Computed values

Compound; System; Method; Remark; Energy relative to the polar o-phase (Pca2_1) [meV per formula unit]
antipolar Pbca-HfO2 with 75% Zr on the cation sublattice and sequential dopant filling of adjacent (010) cation planes (indexed in the polar cell); σ = 0, Zr24Hf8O64 supercell; DFT (PBEsol); not checked against measurements; -12.6
non-polar orthorhombic (Pbcn) HfO2 with Si on 3.12% of the cation sites and uncompensated vacancies on 3.12% of the O sites; stress-free, one quasi-random Hf31SiO62 cell; r2SCAN meta-GGA; not checked against measurements; 31.0
HfO2 with the monoclinic P21/c structure and 6.25% cationic substitution by Ce; zero external stress, random alloy modelled by one Hf30Ce2O64 SQS; DFT-LDA; not checked against measurements; -32.8
P21/c Hf0.5Zr0.5O2 co-doped with 6.25% Gd on the cation sublattice and 3.12% F on the anion sublattice; zero external stress, random alloy modelled by one Hf15Zr15Gd2O62F2 SQS; r²SCAN+rVV10; not checked against measurements; -28.6